Computed values

Formula  Space group  Method  Remark  ΔE relative to the B1 phase [meV/atom]
wurtzite CdTe  P63mc  optB86b-vdW  doubtful: it includes the strain energy of another functional's geometry  -92.93
GeTe  F-43m  r2SCAN+rVV10  doubtful: it includes the strain energy of another functional's geometry  332.8
germanium monoselenide (GeSe)  P6_3mc  DFT-LDA  doubtful: it includes the strain energy of another functional's geometry  179.9
CsCl-type cesium bromide  Pm-3m  GGA-PBEsol  -  5.64
GeS  R3m  LDA (VWN)  doubtful: it includes the strain energy of another functional's geometry  0.04
lithium chloride (LiCl)  F-43m  PBE+D3  -  25.60
wurtzite MgO  P63mc  PW91  -  122.1